Relaxed structures from a DFT study of interstitial O near the interface of Al2O3 on 4H-SiC(0001)

They can include metastable forms and reference structures, such as a clean host or a free molecule. Learned potentials proposed many of the starting structures, and made any amorphous part.

A periodic cell (Al50C75H4O82Si75, charge +1, net moment 1 μB), relaxed in r2SCAN:
286
Lattice="11.0974 0 0 -0.4268 11.0892 0 0.2194 0.2714 24.2736" pbc="T T T"
C 8.194 0.798 0.103
C 0.065 0.099 0.238
C 10.355 3.121 0.186
C 7.34 3.767 0.178
C 4.311 4.474 0.174
C 6.493 6.688 0.187
C 8.688 8.919 0.24
C 5.59 9.666 0.236
C 5.203 1.553 0.329
C 2.243 2.381 0.366
C 1.309 5.302 0.358
C 9.489 6.012 0.393
C 3.496 7.586 0.374
C 0.552 8.276 0.447
C 2.601 10.548 0.365
Si 6.509 0.286 0.819
Si 8.631 2.535 0.759
Si 5.643 3.303 0.844
Si 4.782 6.214 0.79
Si 6.894 8.429 0.793
Si 9.012 10.689 0.847
Si 0.489 1.876 0.85
Si 7.75 5.475 0.866
Si 3.528 1.135 1.021
Si 2.671 4.096 0.988
Si 10.732 4.769 1.041
Si 1.814 7.012 0.997
Si 9.91 7.717 0.999
Si 3.954 9.272 0.997
Si 0.926 10.011 1.034
C 6.49 0.331 2.739
C 8.624 2.546 2.703
C 4.761 6.254 2.724
C 6.924 8.459 2.719
C 9.041 10.684 2.749
C 0.512 1.826 2.757
C 5.629 3.304 2.75
C 2.636 4.063 2.84
C 7.757 5.5 2.763
C 1.798 6.994 2.85
C 9.914 7.734 2.844
C 3.911 9.256 2.849
C 3.497 1.104 2.857
C 10.741 4.772 2.87
C 0.933 9.978 2.867
Si 9.887 1.326 3.384
Si 6.919 2.058 3.368
Si 3.94 2.831 3.449
Si 9.016 4.258 3.419
Si 6.049 5.024 3.394
Si 8.179 7.226 3.41
Si 5.21 7.977 3.389
Si 10.308 9.47 3.449
Si 7.332 10.186 3.384
Si 1.782 0.615 3.463
Si 0.93 3.538 3.455
Si 3.088 5.774 3.459
Si 0.083 6.498 3.48
Si 2.221 8.732 3.476
Si 4.373 10.958 3.454
C 1.776 0.592 5.334
C 9.886 1.324 5.287
C 6.901 2.058 5.275
C 3.92 2.811 5.326
C 0.928 3.533 5.33
C 9.023 4.269 5.306
C 6.042 5.023 5.29
C 3.066 5.762 5.335
C 0.074 6.495 5.346
C 8.176 7.231 5.298
C 5.194 7.971 5.289
C 2.204 8.714 5.345
C 10.309 9.46 5.323
C 7.325 10.185 5.282
C 4.344 10.941 5.328
Si 6.479 0.334 5.926
Si 3.487 1.082 5.95
Si 8.596 2.547 5.928
Si 5.632 3.298 5.93
Si 7.747 5.508 5.93
Si 4.772 6.252 5.945
Si 9.879 7.731 5.944
Si 6.896 8.465 5.928
Si 3.919 9.208 5.949
Si 9.024 10.69 5.929
Si 0.489 1.812 5.95
Si 2.634 4.034 5.957
Si 10.732 4.763 5.95
Si 1.78 6.986 5.971
Si 0.919 9.948 5.957
C 6.463 0.323 7.803
C 3.477 1.069 7.821
C 0.489 1.8 7.826
C 8.586 2.542 7.814
C 5.624 3.293 7.812
C 2.626 4.023 7.833
C 10.728 4.755 7.827
C 7.749 5.507 7.809
C 4.762 6.245 7.824
C 1.771 6.971 7.844
C 9.875 7.726 7.812
C 6.886 8.458 7.809
C 3.906 9.198 7.832
C 0.919 9.93 7.829
C 9.02 10.684 7.809
Si 8.154 0.814 8.445
Si 5.189 1.563 8.434
Si 10.293 3.024 8.446
Si 8.588 8.954 8.446
Si 2.199 2.297 8.459
Si 7.322 3.797 8.464
Si 4.338 4.518 8.455
Si 1.336 5.243 8.473
Si 9.45 6.005 8.454
Si 6.47 6.731 8.463
Si 3.479 7.472 8.471
Si 0.482 8.201 8.463
Si 5.614 9.69 8.467
Si 2.621 10.435 8.465
Si 10.732 11.157 8.451
C 8.128 0.799 10.334
C 5.179 1.567 10.299
C 10.276 3 10.319
C 4.33 4.505 10.346
C 9.457 6.01 10.322
C 6.467 6.718 10.338
C 0.48 8.181 10.347
C 8.575 8.951 10.316
C 10.731 11.134 10.332
C 2.2 2.293 10.359
C 7.322 3.806 10.378
C 1.325 5.217 10.371
C 3.461 7.461 10.362
C 5.599 9.682 10.364
C 2.613 10.435 10.358
Si 0.478 1.779 10.918
Si 8.563 2.515 10.902
Si 5.618 3.279 10.938
Si 8.999 10.665 10.911
Si 6.416 0.32 10.982
Si 3.488 1.073 10.953
Si 2.623 4.015 10.951
Si 10.686 4.734 10.961
Si 7.78 5.55 11.034
Si 4.767 6.236 10.963
Si 1.748 6.936 10.963
Si 9.854 7.731 10.963
Si 6.874 8.437 10.997
Si 3.893 9.185 10.962
Si 0.911 9.895 10.965
H 0.502 1.742 12.393
O 10.551 4.634 12.54
H 4.741 6.205 12.452
O 9.047 10.722 12.544
O 6.201 0.417 12.621
O 3.618 1.147 12.628
O 8.445 2.433 12.563
O 5.585 3.179 12.605
O 2.756 4.002 12.627
O 1.787 6.877 12.615
O 9.717 7.887 12.611
O 6.884 8.29 12.591
O 3.819 9.285 12.598
O 0.888 9.692 12.604
O 7.967 5.702 12.662
Al 8.067 7.397 13.546
Al 4.247 10.839 13.473
Al 3.987 2.857 13.562
Al 6.867 2.28 13.718
Al 9.322 4.039 13.66
Al 1.925 8.43 13.686
Al 10.095 9.407 13.693
Al 9.544 1.014 13.77
Al 2.518 5.351 13.947
O 10.299 2.58 14.185
O 10.45 11.08 14.415
O 7.939 0.987 14.607
O 5.089 1.864 14.633
O 7.683 3.708 14.565
O 8.616 8.887 14.597
O 2.672 10.085 14.566
O 3.892 4.313 14.733
O 2.827 7.008 14.706
O 0.384 8.675 14.727
Al 1.075 11.012 14.837
O 2.02 1.632 14.872
O 1.22 4.487 14.96
O 9.693 5.185 15.036
Al 0.688 2.737 15.093
O 5.116 10.41 15.108
O 7.57 6.77 15.216
Al 7.879 5.073 15.689
Al 6.642 11.131 15.753
Al 0.066 5.43 15.947
Al 3.775 9.534 16.007
Al 8.066 8.333 16.189
Al 4.689 1.29 16.251
Al 4.386 4.293 16.418
Al 2.777 7.084 16.461
Al 0.297 8.545 16.541
O 0.899 6.818 16.594
O 0.575 10.589 16.573
O 10.977 2.28 16.689
O 6.167 4.301 16.747
O 2.229 8.79 16.73
O 4.468 7.949 16.775
O 6.353 1.309 16.901
O 7.281 9.956 16.879
O 3.443 11.009 17.023
O 3.977 2.67 17.146
O 9.627 8.447 17.083
O 3.199 5.445 17.212
O 8.78 4.938 17.3
Al 0.242 0.799 17.559
O 0.258 4.63 17.592
Al 6.827 2.888 17.679
O 7.193 7.368 17.667
Al 9.995 3.466 17.759
Al 1.909 10.256 17.821
O 8.499 2.507 18.087
Al 5.549 7.751 18.154
Al 1.817 5.065 18.324
Al 8.496 6.355 18.308
O 1.837 0.865 18.446
O 9.634 11.146 18.544
Al 3.196 1.993 18.589
O 0.477 9.015 18.569
Al 6.992 10.302 18.636
Al 9.76 9.02 18.886
O 5.47 9.422 18.9
O 2.291 3.459 19.144
O 2.829 9.472 19.152
O 10.565 2.611 19.32
O 6.08 3.39 19.334
O 9.684 7.164 19.308
Al 9.145 1.377 19.431
O 4.502 1.059 19.529
O 1.693 6.384 19.505
O 5.169 6.457 19.479
O 8.036 9.248 19.521
O 7.296 0.772 19.571
O 7.963 5.466 19.745
Al 4.197 10.349 19.697
Al 1.609 8.325 19.782
Al 6.301 5.067 19.928
Al 0.954 2.881 20.18
Al 5.927 1.957 20.422
Al 9.327 6.261 20.832
O 9.97 9.545 20.859
Al 4.211 6.881 20.997
O 1.531 1.433 21.08
O 9.637 0.949 21.189
O 0.716 4.284 21.191
O 2.648 7.733 21.207
O 1.148 9.693 21.187
Al 8.263 9.146 21.316
Al 1.579 5.961 21.358
O 4.186 10.085 21.432
Al -0.206 11.165 21.391
O 3.452 5.358 21.547
O 10.984 6.911 21.51
O 4.483 2.5 21.621
O 8.162 7.357 21.653
O 7.25 2.288 21.761
O 6.37 5.053 21.78
O 5.552 7.764 21.782
O 9.246 4.721 21.97
O 7.035 10.271 21.978
Al 3.009 1.466 22.127
Al 10.851 8.594 22.124
Al 8.24 0.827 22.348
Al 2.568 9.323 22.283
Al 7.671 3.918 22.467
Al 6.764 6.729 22.513
Al 4.044 4.049 22.596
Al 5.425 9.458 22.578
Al 10.867 4.32 22.705
O 9.306 9.09 23.089
O 2.689 11.035 23.146
O -0.086 11.346 23.118
O 2.658 2.867 23.178
O 1.21 5.45 23.208
O 3.775 8.456 23.311
O 1.065 8.611 23.303
H 5.388 1.799 23.509
H 9.742 6.347 23.577

A periodic cell (Al50C75H4O82Si75, charge -1, net moment 1 μB), relaxed in r2SCAN:
286
Lattice="11.0974 0 0 -0.4268 11.0892 0 0.2194 0.2714 24.2736" pbc="T T T"
C 8.191 0.807 0.123
C 0.076 0.186 0.24
C 10.341 3.134 0.236
C 7.326 3.759 0.221
C 4.297 4.487 0.162
C 6.468 6.702 0.16
C 0.422 8.207 0.192
C 5.577 9.671 0.218
C 5.186 1.558 0.335
C 3.443 7.595 0.324
C 8.685 8.951 0.251
C 2.586 10.572 0.296
C 2.237 2.398 0.361
C 1.3 5.287 0.374
C 9.453 6.012 0.415
Si 4.744 6.237 0.747
Si 6.485 0.292 0.814
Si 8.621 2.548 0.79
Si 5.617 3.311 0.841
Si 6.871 8.438 0.78
Si 0.865 9.897 0.829
Si 0.474 1.93 0.904
Si 7.72 5.484 0.86
Si 1.706 7.056 0.851
Si 3.917 9.271 0.946
Si 8.961 10.703 0.889
Si 3.498 1.139 1.007
Si 2.655 4.114 0.984
Si 10.71 4.789 1.048
Si 9.911 7.718 0.979
C 6.474 0.34 2.738
C 8.608 2.555 2.726
C 4.738 6.272 2.699
C 6.909 8.472 2.711
C 0.908 9.972 2.739
C 3.478 1.114 2.846
C 0.502 1.853 2.788
C 5.606 3.313 2.753
C 2.624 4.073 2.84
C 7.729 5.512 2.765
C 1.76 7.016 2.767
C 9.881 7.742 2.836
C 3.892 9.267 2.814
C 9.032 10.705 2.761
C 10.723 4.786 2.882
Si 1.762 0.6 3.412
Si 9.876 1.348 3.398
Si 6.897 2.071 3.366
Si 3.917 2.841 3.441
Si 8.997 4.277 3.419
Si 6.02 5.04 3.38
Si 3.052 5.804 3.41
Si 8.16 7.236 3.4
Si 5.184 7.992 3.361
Si 2.188 8.738 3.407
Si 10.306 9.471 3.412
Si 7.31 10.195 3.38
Si 4.349 10.964 3.431
Si 0.92 3.562 3.462
Si 0.068 6.52 3.454
C 1.763 0.588 5.303
C 9.876 1.336 5.295
C 6.888 2.07 5.276
C 3.905 2.82 5.323
C 0.918 3.547 5.337
C 9.01 4.282 5.31
C 6.024 5.036 5.283
C 3.048 5.782 5.307
C 0.064 6.509 5.332
C 8.163 7.243 5.295
C 5.181 7.985 5.272
C 2.188 8.727 5.303
C 10.305 9.472 5.3
C 7.317 10.196 5.278
C 4.333 10.95 5.312
Si 6.467 0.345 5.915
Si 3.473 1.087 5.929
Si 0.487 1.817 5.937
Si 8.585 2.56 5.925
Si 5.618 3.31 5.921
Si 2.626 4.053 5.943
Si 10.723 4.779 5.943
Si 7.732 5.52 5.923
Si 4.755 6.267 5.924
Si 1.768 7.002 5.947
Si 9.871 7.742 5.927
Si 6.884 8.473 5.917
Si 3.903 9.217 5.922
Si 0.913 9.954 5.934
Si 9.021 10.697 5.919
C 6.459 0.334 7.796
C 3.47 1.078 7.809
C 0.489 1.808 7.819
C 8.582 2.553 7.812
C 5.619 3.305 7.807
C 2.623 4.039 7.826
C 10.723 4.769 7.824
C 7.741 5.52 7.805
C 4.753 6.258 7.811
C 1.765 6.986 7.831
C 9.87 7.738 7.803
C 6.88 8.47 7.801
C 3.898 9.21 7.816
C 0.915 9.939 7.815
C 9.018 10.691 7.803
Si 8.153 0.822 8.438
Si 5.185 1.573 8.423
Si 2.2 2.309 8.449
Si 10.293 3.034 8.438
Si 4.335 4.531 8.446
Si 9.445 6.017 8.449
Si 8.584 8.962 8.441
Si 10.733 11.163 8.445
Si 7.32 3.809 8.459
Si 1.333 5.257 8.466
Si 6.463 6.743 8.453
Si 3.473 7.485 8.459
Si 0.477 8.213 8.455
Si 5.609 9.7 8.455
Si 2.616 10.444 8.455
C 8.134 0.807 10.328
C 5.182 1.577 10.291
C 10.281 3.01 10.314
C 4.333 4.517 10.34
C 9.457 6.022 10.32
C 6.464 6.734 10.33
C 0.479 8.194 10.343
C 8.578 8.959 10.315
C 10.737 11.14 10.332
C 2.206 2.304 10.354
C 7.327 3.818 10.372
C 1.327 5.23 10.371
C 3.462 7.477 10.354
C 5.604 9.694 10.353
C 2.614 10.445 10.355
Si 0.483 1.788 10.911
Si 8.567 2.524 10.9
Si 5.625 3.29 10.928
Si 2.628 4.027 10.949
Si 9.004 10.672 10.914
Si 6.422 0.331 10.973
Si 3.493 1.082 10.951
Si 10.684 4.746 10.959
Si 7.777 5.567 11.031
Si 4.766 6.252 10.953
Si 1.75 6.954 10.961
Si 9.856 7.742 10.969
Si 6.876 8.449 10.998
Si 3.901 9.202 10.957
Si 0.917 9.9 10.98
H 0.52 1.747 12.384
H 4.742 6.222 12.442
O 10.54 4.643 12.538
O 9.06 10.717 12.547
O 6.221 0.428 12.613
O 3.635 1.155 12.626
O 8.454 2.433 12.555
O 5.608 3.185 12.595
O 2.778 4.004 12.626
O 1.791 6.902 12.608
O 9.728 7.89 12.619
O 6.897 8.31 12.594
O 3.857 9.313 12.591
O 0.911 9.687 12.62
O 7.943 5.732 12.652
Al 4.278 10.85 13.487
Al 4.029 2.859 13.552
Al 8.051 7.391 13.575
Al 6.897 2.272 13.718
Al 9.361 4.013 13.69
Al 1.943 8.403 13.721
Al 10.102 9.368 13.741
Al 9.569 0.983 13.784
Al 2.547 5.315 13.983
O 10.339 2.546 14.156
O 10.45 11.037 14.45
O 7.965 0.975 14.603
O 5.116 1.863 14.622
O 7.722 3.699 14.559
O 8.631 8.844 14.639
O 2.706 10.031 14.603
O 3.931 4.295 14.731
O 2.823 6.973 14.713
O 0.427 8.682 14.779
O 2.015 1.561 14.891
Al 1.081 10.935 14.876
O 1.247 4.444 14.955
Al 0.708 2.694 15.106
O 9.736 5.146 15.067
O 5.139 10.464 15.131
O 7.59 6.733 15.234
Al 7.895 5.048 15.73
Al 6.701 11.119 15.782
Al 0.118 5.408 15.965
Al 3.843 9.511 16.042
Al 4.739 1.249 16.245
Al 8.083 8.287 16.267
Al 4.442 4.259 16.42
Al 2.896 7.068 16.487
O 0.979 6.79 16.601
O 4.597 7.922 16.583
Al 0.344 8.502 16.627
O 0.598 10.541 16.617
O 10.964 2.257 16.668
O 6.224 4.245 16.719
O 6.395 1.292 16.893
O 2.335 8.771 16.865
O 7.375 9.958 16.886
O 4.023 2.642 17.127
O 9.673 8.383 17.138
O 3.483 10.992 17.065
O 3.241 5.388 17.201
O 8.79 4.935 17.336
Al 0.252 0.797 17.555
O 0.302 4.577 17.568
Al 6.886 2.846 17.679
O 7.186 7.37 17.721
Al 10.012 3.455 17.779
Al 1.917 10.302 17.887
O 8.552 2.449 18.06
Al 5.392 7.659 18.216
Al 1.855 4.992 18.33
O 1.846 0.94 18.388
Al 8.494 6.344 18.391
Al 3.247 1.994 18.585
O 0.59 8.866 18.58
O 9.701 11.116 18.558
Al 7.068 10.23 18.656
O 5.49 9.469 18.806
O 3.714 7.577 19.048
Al 9.886 8.922 18.997
O 2.333 3.426 19.166
O 10.591 2.584 19.325
O 6.208 3.309 19.334
Al 9.194 1.32 19.436
O 9.721 7.122 19.387
Al 2.024 8.048 19.436
O 4.568 1.098 19.518
O 1.566 6.219 19.541
O 5.537 6.224 19.505
O 2.617 9.844 19.453
O 7.361 0.725 19.582
O 8.137 9.235 19.576
Al 4.241 10.381 19.628
O 8.179 5.315 19.825
Al 6.518 4.92 20.007
Al 0.982 2.831 20.194
Al 5.989 1.918 20.43
Al 4.212 6.874 20.647
Al 9.398 6.235 20.929
O 10.142 9.452 20.906
O 1.566 1.372 21.09
O 9.663 0.865 21.196
O 0.731 4.217 21.218
O 2.487 7.766 21.227
Al 1.565 5.982 21.383
Al 8.398 9.122 21.36
O 4.319 10.108 21.372
O 3.456 5.413 21.471
Al -0.179 11.096 21.517
O 4.508 2.555 21.608
O 10.977 6.873 21.711
O 8.179 7.337 21.703
O 5.488 7.726 21.72
O 7.285 2.247 21.792
O 6.449 4.981 21.836
O 1.072 9.831 21.997
O 7.099 10.221 21.992
Al 3.057 1.524 22.115
O 9.287 4.669 22.069
Al 2.756 9.4 22.071
Al 8.269 0.784 22.352
Al 7.72 3.877 22.533
Al 4.035 4.125 22.548
Al 6.714 6.714 22.459
Al -0.097 8.529 22.463
Al 5.492 9.416 22.536
Al 10.915 4.259 22.733
O 9.323 9.205 23.112
O 2.899 11.143 23.12
O 11.243 0.674 23.187
O 2.654 2.896 23.174
O 1.256 5.356 23.221
O 3.738 8.545 23.289
H 5.367 1.815 23.516
H 9.734 6.327 23.602

A periodic cell (Al50C75H4O82Si75, charge -2), relaxed in r2SCAN:
286
Lattice="11.0974 0 0 -0.4268 11.0892 0 0.2194 0.2714 24.2736" pbc="T T T"
C 8.185 0.795 0.098
C 10.334 3.133 0.18
C 7.297 3.741 0.215
C 4.265 4.444 0.152
C 6.482 6.662 0.236
C 0.425 8.213 0.205
C 5.586 9.629 0.235
C 0.088 0.112 0.283
C 5.169 1.511 0.314
C 2.241 2.307 0.319
C 3.444 7.55 0.277
C 8.666 8.918 0.28
C 1.306 5.256 0.407
C 9.444 5.983 0.451
C 2.607 10.444 0.462
Si 4.729 6.191 0.742
Si 6.488 0.269 0.79
Si 0.461 1.881 0.846
Si 8.618 2.533 0.75
Si 5.586 3.27 0.817
Si 6.883 8.406 0.805
Si 9.01 10.695 0.819
Si 7.715 5.443 0.902
Si 1.715 7.034 0.858
Si 0.872 9.888 0.933
Si 3.504 1.069 1.017
Si 2.643 4.045 0.968
Si 9.907 7.708 0.996
Si 3.938 9.206 0.979
Si 10.711 4.747 1.052
C 6.473 0.308 2.73
C 8.606 2.528 2.713
C 5.598 3.274 2.747
C 4.734 6.23 2.708
C 6.909 8.438 2.735
C 9.033 10.677 2.741
C 0.498 1.819 2.764
C 2.621 4.02 2.836
C 7.728 5.471 2.797
C 1.759 6.983 2.781
C 3.903 9.202 2.843
C 0.898 9.925 2.819
C 3.48 1.073 2.864
C 10.721 4.751 2.89
C 9.881 7.71 2.855
Si 1.756 0.569 3.418
Si 9.874 1.313 3.375
Si 6.896 2.038 3.351
Si 3.915 2.798 3.442
Si 8.998 4.238 3.425
Si 6.013 4.997 3.381
Si 3.048 5.76 3.402
Si 8.16 7.203 3.41
Si 5.191 7.945 3.379
Si 2.19 8.698 3.432
Si 10.291 9.446 3.43
Si 7.321 10.171 3.367
Si 4.352 10.92 3.428
Si 0.916 3.519 3.452
Si 0.067 6.486 3.458
C 1.76 0.562 5.314
C 9.874 1.307 5.29
C 6.886 2.039 5.274
C 3.906 2.788 5.329
C 0.916 3.515 5.336
C 9.01 4.25 5.319
C 6.022 5 5.291
C 3.046 5.746 5.308
C 0.062 6.478 5.341
C 8.162 7.21 5.308
C 5.184 7.946 5.291
C 2.19 8.692 5.326
C 10.294 9.442 5.319
C 7.315 10.168 5.279
C 4.333 10.914 5.317
Si 6.467 0.313 5.912
Si 3.473 1.056 5.927
Si 0.482 1.789 5.934
Si 8.583 2.528 5.922
Si 5.618 3.276 5.921
Si 2.624 4.019 5.94
Si 10.723 4.747 5.942
Si 7.73 5.487 5.925
Si 4.754 6.23 5.928
Si 1.769 6.968 5.949
Si 9.868 7.712 5.932
Si 6.885 8.445 5.92
Si 3.906 9.183 5.928
Si 0.908 9.924 5.935
Si 9.014 10.671 5.919
C 6.456 0.307 7.8
C 3.47 1.052 7.812
C 0.485 1.784 7.821
C 8.578 2.528 7.817
C 5.618 3.278 7.812
C 2.621 4.011 7.829
C 10.723 4.744 7.828
C 7.739 5.493 7.813
C 4.753 6.229 7.821
C 1.766 6.956 7.835
C 9.87 7.712 7.811
C 6.88 8.445 7.811
C 3.899 9.182 7.824
C 0.913 9.913 7.82
C 9.013 10.669 7.807
Si 8.149 0.798 8.44
Si 5.184 1.548 8.424
Si 2.197 2.284 8.448
Si 10.289 3.01 8.438
Si 4.334 4.502 8.449
Si 9.444 5.993 8.45
Si 8.584 8.941 8.442
Si 10.728 11.141 8.44
Si 7.316 3.783 8.465
Si 1.334 5.231 8.466
Si 6.464 6.718 8.46
Si 3.472 7.456 8.46
Si 0.479 8.184 8.453
Si 5.607 9.674 8.46
Si 2.617 10.419 8.45
C 8.129 0.789 10.332
C 5.181 1.558 10.293
C 10.276 2.993 10.317
C 4.331 4.494 10.345
C 9.458 6.006 10.322
C 6.467 6.713 10.345
C 0.485 8.169 10.344
C 8.579 8.944 10.319
C 2.615 10.425 10.349
C 10.732 11.124 10.325
C 2.202 2.285 10.356
C 7.322 3.8 10.388
C 1.329 5.211 10.372
C 3.461 7.45 10.356
C 5.598 9.669 10.364
Si 3.492 1.063 10.948
Si 0.479 1.77 10.907
Si 8.563 2.506 10.904
Si 5.616 3.268 10.946
Si 9.001 10.66 10.916
Si 6.415 0.311 10.975
Si 2.626 4.007 10.954
Si 10.688 4.73 10.952
Si 7.784 5.551 11.043
Si 4.766 6.227 10.955
Si 1.754 6.929 10.971
Si 9.86 7.728 10.966
Si 6.88 8.433 11.003
Si 3.891 9.174 10.954
Si 0.915 9.886 10.951
H 0.501 1.735 12.382
H 4.734 6.198 12.446
O 10.56 4.65 12.533
O 9.066 10.73 12.548
O 6.207 0.397 12.608
O 3.629 1.135 12.615
O 8.455 2.42 12.562
O 5.582 3.172 12.613
O 2.764 4.01 12.632
O 1.825 6.882 12.629
O 9.748 7.899 12.616
O 6.918 8.305 12.601
O 3.805 9.263 12.595
O 0.902 9.687 12.59
O 7.984 5.728 12.668
Al 4.284 10.829 13.491
Al 3.946 2.837 13.59
Al 8.106 7.433 13.574
Al 6.89 2.309 13.733
Al 9.353 4.089 13.686
Al 2.004 8.482 13.686
Al 10.175 9.425 13.704
Al 9.569 1.042 13.764
Al 2.569 5.41 13.943
O 10.328 2.616 14.175
O 10.519 11.129 14.375
O 2.726 10.152 14.538
O 7.962 1.003 14.603
O 5.094 1.86 14.625
O 7.722 3.748 14.552
O 8.707 8.9 14.629
O 3.916 4.343 14.741
O 2.92 7.073 14.702
O 2.076 1.742 14.784
O 0.461 8.722 14.751
Al 1.142 11.1 14.82
O 1.252 4.575 14.936
Al 0.726 2.829 15.068
O 9.738 5.232 15.05
O 5.227 10.333 15.059
O 7.598 6.815 15.236
Al 7.868 5.111 15.716
Al 6.677 11.149 15.781
Al 0.12 5.517 15.958
Al 3.873 9.59 16.015
Al 8.152 8.375 16.245
Al 4.719 1.447 16.293
Al 4.431 4.388 16.433
Al 2.863 7.167 16.468
O 1.003 6.887 16.588
Al 0.402 8.612 16.595
O 0.628 10.697 16.554
O 11.071 2.409 16.667
O 6.23 4.353 16.675
O 2.316 8.886 16.72
O 4.541 8.004 16.845
O 6.384 1.368 16.851
O 7.397 10.008 16.905
O 3.496 11.121 16.878
O 9.729 8.422 17.142
O 4.028 2.8 17.206
O 3.253 5.535 17.226
O 8.806 5.013 17.299
Al 0.327 0.938 17.555
Al 6.909 2.918 17.639
O 0.296 4.75 17.599
Al 10.011 3.574 17.727
O 7.282 7.446 17.723
Al 2.004 10.484 17.735
O 8.58 2.507 17.882
Al 5.62 7.796 18.253
O 1.927 1.069 18.351
Al 1.853 5.204 18.37
Al 8.56 6.389 18.364
O 10.23 0.221 18.593
O 0.605 9.002 18.588
Al 3.262 2.161 18.721
Al 7.172 10.301 18.706
O 5.606 9.484 18.944
Al 9.964 8.858 19.002
O 2.825 9.871 19.08
O 6.252 3.433 19.247
O 2.278 3.608 19.17
O 10.447 2.847 19.331
Al 9.185 1.459 19.39
O 9.813 7.075 19.4
O 7.454 0.804 19.489
O 4.597 1.181 19.525
O 5.32 6.449 19.516
O 1.781 6.515 19.561
O 8.301 9.307 19.6
Al 1.914 8.381 19.728
O 8.012 5.475 19.754
Al 4.297 10.407 19.776
Al 6.359 5.05 19.995
Al 0.856 3.104 20.162
Al 5.876 2.139 20.465
O 3.539 8.329 20.541
Al 9.288 6.174 20.915
O 10.31 9.423 21.022
O 1.165 1.691 21.054
O 0.675 4.494 21.147
Al 4.419 6.985 21.055
O 9.632 0.886 21.159
O 1.58 10.585 21.303
Al -0.229 11.182 21.279
O 4.73 3.115 21.394
Al 1.508 6.144 21.449
Al 8.504 9.171 21.424
O 4.47 10.418 21.524
O 3.387 5.657 21.648
O 1.475 8.083 21.594
O 8.237 7.395 21.679
O 7.259 2.279 21.758
O 6.47 5.175 21.817
O 10.728 6.611 21.917
O 5.735 7.877 21.866
O 9.153 4.602 21.98
Al 2.817 9.432 22.034
O 7.206 10.283 21.99
Al 8.27 0.861 22.322
Al 2.194 1.005 22.376
Al 7.594 3.9 22.513
Al 3.896 4.118 22.521
Al -0.086 8.345 22.494
Al 5.624 9.569 22.542
Al 6.872 6.784 22.575
Al 10.821 4.508 22.681
O 0.533 0.507 23.106
O 2.718 2.646 23.1
O 9.345 9.141 23.143
O 1.317 5.324 23.248
O 3.663 8.291 23.164
O 2.777 10.887 23.295
H 5.282 1.767 23.495
H 9.678 6.319 23.637
